Simulation summary

Li2ZrF6 (Fddd) was studied in r2SCAN, where its magnetic moment per atom equals 0.0 μB per atom.
Within r2SCAN+rVV10, Ni2Te (R-3m, No. 166) is found to have a magnetic moment per atom of 0.0 μB per atom.
half-Heusler ZnNiSb was studied in r2SCAN, where its magnetic moment per atom equals 0.0 μB per atom.
CaSrAsCl (R-3m, No. 166) was studied in r2SCAN+rVV10, where its magnetic moment per atom equals 0.0 μB per atom.
Within r2SCAN+rVV10, CuFe2O2F4 (P21/c) is found to have a magnetic moment per atom of 0.0 μB per atom.
SrCoSi (P4/nmm) was studied in r2SCAN, where its magnetic moment per atom equals 0.0 μB per atom.
Within r2SCAN+rVV10, Cu3BrCl2 (Imm2) is found to have a magnetic moment per atom of 0.0 μB per atom.
silver hexathiohypodiphosphate (Ag2PS3) (P-31m, No. 162) was studied in r2SCAN+D4, where its magnetic moment per atom equals 0.0 μB per atom.
Au2IrGd6 (P-62m, No. 189) was studied in r2SCAN, where its magnetic moment per atom equals 5.4 μB per atom.
CuFeO5S (C2/c, No. 15) was studied in r2SCAN+U, where its magnetic moment per atom equals 0.0 μB per atom.
NiBaSb2O6 (R3, No. 146) was studied in r2SCAN+U, where its magnetic moment per atom equals 0.0 μB per atom.
ScCsO2 (C2/c, No. 15) was studied in r2SCAN, where its magnetic moment per atom equals 0.0 μB per atom.
Sr2FeO3I (I4mm) was studied in r2SCAN+U+rVV10, where its magnetic moment per atom equals 0.0 μB per atom.
BeScSi3 (Cmmm, No. 65) was studied in PBE, where its magnetic moment per atom equals 0.0 μB per atom.
Within r2SCAN, CsMnSb2 (I4/mmm) is found to have a magnetic moment per atom of 0.0 μB per atom.
Within HSE06, PtK2Te2 (Immm, No. 71) is found to have a magnetic moment per atom of 0.0 μB per atom.
Within r2SCAN, strontium metaborate (SrB2O4) (I-4, No. 82) is found to have a magnetic moment per atom of 0.0 μB per atom.
Within rev-vdW-DF2, thorium triselenide (ThSe3) (P2_1/m, No. 11) is found to have a magnetic moment per atom of 0.0 μB per atom.
AgSbSBr2 (Cmcm, No. 63) was studied in optB86b-vdW, where its magnetic moment per atom equals 0.0 μB per atom.
Within r2SCAN, Zn12Nd2CaBa3 (Imm2, No. 44) (remark: 4f moments left out) is found to have a magnetic moment per atom of 0.0 μB per atom.
CuKF4 (P4/mbm, No. 127) was studied in r2SCAN, where its magnetic moment per atom equals 0.0 μB per atom.
Within HSE06, TaRuAg2O6 (R-3, No. 148) is found to have a magnetic moment per atom of 0.0 μB per atom.
Within PBE, Bi3PbIrBr2 (C2/m, No. 12) is found to have a magnetic moment per atom of 0.0 μB per atom.
Within r2SCAN+D4, ZnHg3Cl4 (C2/m, No. 12) is found to have a magnetic moment per atom of 0.0 μB per atom.
vacancy-ordered double perovskite rubidium hexabromopalladate was studied in r2SCAN+rVV10, where its magnetic moment per atom equals 0.0 μB per atom.
GaCuPt (Imm2, No. 44) was studied in r2SCAN, where its magnetic moment per atom equals 0.0 μB per atom.
Within r2SCAN+rVV10, cesium tetrabromomanganate(II) (Cs2MnBr4) (Pnma, No. 62) is found to have a magnetic moment per atom of 0.0 μB per atom.
Within r2SCAN+rVV10, CaAlGeH (P3m1) is found to have a magnetic moment per atom of 0.0 μB per atom.
MnReEuB6 (Imm2, No. 44) was studied in PBE, where its magnetic moment per atom equals 0.6 μB per atom.
Within PBE, UH6B (P-3m1, No. 164) is found to have a magnetic moment per atom of 0.4 μB per atom.
Na2AgFeF6 (Fm-3m) was studied in r2SCAN+U, where its magnetic moment per atom equals 0.0 μB per atom.
DyNaO2 (C2/c, No. 15) was studied in r2SCAN (remark: 4f moments left out), where its magnetic moment per atom equals 0.0 μB per atom.